compound; system; method; average DOS within approximately ±0.2 eV of the Fermi level [states/eV per atom]; spin polarization near the Fermi level [%]; maximum atom-resolved spin moment [μ_B]
fcc nickel; (111) slab, slab thickness = 6.1 Å; LDA (VWN); 2.039; -83.23; 0.712